First-principles data

According to r2SCAN-D4//ωB97X-D3(BJ), the gas-phase protolysis NbF5 + HI → NbF4I + HF (remark: the same calculation in ωB97M-V missed its lab check on activation energies; the saddle lies below the separated products) has an activation enthalpy at 298 K (from separated reactants, singlet path) of 30.8 kJ/mol. According to r2SCAN-D4/SMD//B3LYP-D4, the aqueous reaction of water with the SiO2 model cluster Si(OH)2F-OSi(OH)3 that breaks the Si–O bond (3 further explicit waters, in pure water, associative path) (remark: this method missed its lab check; the change with temperature is unreliable) has a log10 of the Eyring rate per bond in s⁻¹ (80 °C, in pure water) of 4.6 and a log10 of the Eyring rate per bond in s⁻¹ (160 °C, in pure water) of 4.3. According to ωB97X-D3(BJ), the transition structure for formation of IrH(CO)3 and BH2CH2CHCH2 via gas-phase ligand exchange of Ir(CH2CHCH2)(CO)3 with BH3 (singlet path) has a B-C distance (forming bond) of 2.75 Å and a B-C Mayer bond order (forming bond) of 0.08. At the PBE0-D3(BJ)/SMD//B3LYP-D4 level, Si–O bond cleavage by aqueous OH⁻ at Si(OH)2-O in the Si(OH)2O(SiH2O)2 ring (a cluster model of strained SiO2) (3 further explicit waters, etchant at 1 mol/L, an alternative to the lowest path found, associative path) (remark: this method missed its lab check) shows a Gibbs energy barrier at 25 °C (largest rise from the reactants or any minimum reached first) of 71.4 kJ/mol. At the HSE06 level, F on Ge's site in GeSi3 [P-4m2] (an ordered alloy) shows a distance from the F atom to its nearest neighbour, Si (charge +1) of 1.72 Å, a displacement of the F atom from the lattice site (charge +1) of 1.17 Å, a distance from the F atom to its nearest neighbour, Si (charge 0) of 1.65 Å, a displacement of the F atom from the lattice site (charge 0) of 1.12 Å, a distance from the F atom to its nearest neighbour, Si (charge -1) of 1.64 Å and a displacement of the F atom from the lattice site (charge -1) of 1.10 Å. At the r²SCAN level, wurtzite AlN doped with 4.17% Yb on the cation sites (stress-free, one quasi-random Al46Yb2N48 cell, single domain) (remark: not checked against measurements) shows an elastic constant C11 of 384 GPa, an elastic constant C12 of 137 GPa, an elastic constant C13 of 110 GPa, an elastic constant C33 of 356 GPa and an elastic constant C44 of 116 GPa. At the transition-state theory on optB88-vdW//r2SCAN+rVV10 level, methoxytrimethylsilane adsorbed on clean ruthenium (0001) surface (1.01 nm² cell) (remark: not checked against measurements) shows a Arrhenius activation energy of molecular desorption (250 °C) of 0.76 eV, a log10 of the rate constant of molecular desorption in s⁻¹ (150 °C) of 8.9, a log10 of the rate constant of molecular desorption in s⁻¹ (250 °C) of 10.7, a log10 of the rate constant of molecular desorption in s⁻¹ (350 °C) of 11.8 and a log10 of the rate constant of molecular desorption in s⁻¹ (450 °C) of 12.6. At the harmonic transition-state theory on RPBE//rev-vdW-DF2 level, the process MoO(NH3)(OH)(a) → MoO(H2O)(NH2)(a) on a β-Mo2N(001) slab terminated by Mo/N (remark: only an estimate, as no saddle converged) shows a log10 of the forward rate constant in s⁻¹ (200 °C) of -0.6, a log10 of the forward rate constant in s⁻¹ (300 °C) of 1.7, a log10 of the forward rate constant in s⁻¹ (400 °C) of 3.3 and a log10 of the backward rate constant in s⁻¹ (300 °C) of 6.1. At the r²SCAN level, a Zn atom (bonded to 3 O; to 4 O without the defect; 2.26 Å from the defect) at an O vacancy (charge 0; the missing O was bonded to 1 In and 3 Zn; nearest metals Zn at 1.6 Å, In at 1.6 Å, Zn at 2.3 Å, Zn at 3.0 Å and Zn at 3.1 Å) in amorphous InGaZnO4 of low density (4.75 g/cm³) (remark: such values missed their lab check; a learned potential made the glass; includes a lasting rearrangement of the glass; the sign means little, as η is near 1) shows a quadrupole coupling C_Q of ⁶⁷Zn of 41.0 MHz and a field-gradient asymmetry η of 0.90. According to HSE06 ΔSCF on r2SCAN geometries, Zr on Si's site in beta-Si3N4 [P63/m] (charge 0, atom: Si with 4 N at 1.68 to 1.74 Å, 3.2 Å from the defect) (remark: such values missed their lab check; the frozen core may make Si's shifts 10 to 20% too large) has a core-level Si 2p binding-energy shift (relative to the perfect crystal) of -0.24 eV. According to r2SCAN+rVV10//rev-vdW-DF2, CHNCH adsorbed on Ir(111) (remark: the same calculation in rev-vdW-DF2 missed its lab check) has a formation energy (against CH4(g), NH3(g) and H2(g)) of 3.15 eV. At the r2SCAN molecular dynamics level, one impact of a neutral 8 eV He atom on clean (100) surface of tungsten (incident along the normal, on a line that passes 0.46 Å from W at the top and 1.80 Å from W 1.5 Å below the top, slab at 0 K, depths below the host's highest atom, negative above it) (remark: one trajectory, not a mean) shows a kinetic energy of the projectile (at 0.7 fs) of 7.97 eV, a kinetic energy of the projectile (at 4 fs) of 7.90 eV, a kinetic energy of the projectile (at 7.3 fs) of 7.76 eV, a kinetic energy of the projectile (at 10.7 fs) of 6.55 eV, a kinetic energy of the projectile (at 13.7 fs) of 0.82 eV and a kinetic energy of the projectile (at 16.4 fs) of 4.80 eV. At the r2SCAN + transition-state theory with r2SCAN vibrations level, aluminum-on-titanium-site plus titanium monovacancy pair in TiAl3 [I4/mmm] (D022 structure) (remark: this method missed its lab check on diffusion in compounds) shows a log10 of the defect's own diffusion coefficient in cm²/s at 300 °C (in the basal plane) of -29.9. At the r2SCAN+rVV10 on rev-vdW-DF2 geometries level, an ordered monolayer of the sulfonic acid C4H10O3S (R-SO3H → RSO3* + H*, R = butyl, H* on a surface anion) on clean (0001) facet of α-phase Al2O3 (5.11 molecules per nm², 1 per cell) (remark: not checked against measurements) shows a reaction energy per molecule (from the uncoated surface and the gas, negative if favourable) of -2.88 eV. At the RPBE//rev-vdW-DF2 level, the decomposition of adsorbed Ta(NH)Br5 to adsorbed Ta(NH)Br4 and adsorbed Br on the nitrogen-terminated (10-11) face of ε-TaN (remark: this method puts whole depositions too far uphill) shows a reaction energy (each species adsorbed separately) of -2.76 eV. According to HSE06, wz-Zn0.67Mg0.33O with Zr and compensating vacancies on 2.08% and 2.08% of the cation lattice sites, respectively (stress-free, one quasi-random Zn30Mg16ZrO48 cell) (remark: this method missed its lab check) has a theoretical band gap (counting any defect levels) of 3.04 eV. According to LAK on r2SCAN geometries, an O atom (bonded to 3 In; 3.08 Å from the defect) at an O vacancy holding one H (charge +1; as H on metal; the missing O was bonded to 1 In and 2 Ga; nearest metals Ga at 2.1 Å, Ga at 2.5 Å, In at 3.1 Å, Ga at 3.2 Å and Ga at 3.6 Å) in amorphous In-Ga oxide (In:Ga = 2:1) (remark: such values missed their lab check; a learned potential made the glass) has a quadrupole coupling C_Q of ¹⁷O of -2.12 MHz. According to r²SCAN, the Σ9 (221)[1-10] symmetric tilt grain boundary in rock-salt TiN (remark: not checked against measurements) has a work of separation of 3.08 J/m². At the r2SCAN on HSE06 geometries level, interstitial W in wurtzite GaN [P63mc] (charge +3, spin 1/2, about Cs symmetry, nucleus: Ga with 4 N at 1.88 to 2.10 Å and 1 Ga at 2.49 Å, 3.75 Å from the atom with the most spin, mean of 2 alike) (remark: the isotropic part lacks core polarization; in a test radical the isotropic part was over 25% off the all-electron value) shows an isotropic ⁶⁹Ga hyperfine coupling a of 33.4 MHz and an axial ⁶⁹Ga hyperfine coupling b (A∥ = a + 2b) of 1.52 MHz. According to ωB97M-V/SMD//B3LYP-D4, the aqueous cleavage of the Si-O bond of SiF-O at a corner of the cube Si8O12, whose other corners bear H (a cluster model of SiO2) by H3PO4 (3 further explicit waters, etchant at 1 mol/L, associative path) (remark: this method missed its lab check) has a Gibbs energy barrier at 25 °C (largest rise from the reactants or any minimum reached first) of 77.7 kJ/mol, a log10 of the Eyring rate per bond in s⁻¹ (25 °C, 1 mol/L of etchant) of -0.8 and a log10 of the second-order Eyring rate constant per bond in L mol⁻¹ s⁻¹ (25 °C, dilute limit) of -0.8. According to RPBE-D3(0) on r2SCAN+rVV10 geometries, one N atom on free-standing pristine monolayer 1H-WS2 (at its deepest site) (remark: a lower state that displaces an atom of the sheet isn't counted) has a net spin moment of 1 μB. At the r2SCAN+rVV10//rev-vdW-DF2 level, the surface reaction Me-amd(ads) + CH3CH2OH(ads) → HMe-amd(ads) + CH3CH2O(ads) on Cu(111) (HMe-amd: N,N'-dimethylacetamidine, Me-amd: N,N'-dimethylacetamidinate) (remark: not checked against measurements) shows a reaction energy (each species adsorbed separately) of -0.16 eV. According to ωB97M-V/C-PCM//B3LYP-D4, the aqueous reaction H2O2 + GeH(GeH3)(SiH3)2 → H2O + GeH(GeH3)(SiH3)(OSiH3) (undissociated molecules at 1 mol/L in pure water, no explicit solvent) (remark: checked against only a few measurements) has a Gibbs energy of reaction at 25 °C of -410.0 kJ/mol. At the ωB97M-V//PBE0-D3(BJ) level, the gas-phase reaction [B(OMe)3]2 → 2 B(OMe)3 (remark: not checked against measurements; the dimer is a loose pair) shows a dissociation enthalpy at 298 K of 25.1 kJ/mol, a Gibbs energy of reaction at 298 K and 1 bar of -25 kJ/mol, a Gibbs energy of reaction at 500 K and 1 bar of -62 kJ/mol and a Gibbs energy of reaction at 700 K and 1 bar of -99 kJ/mol.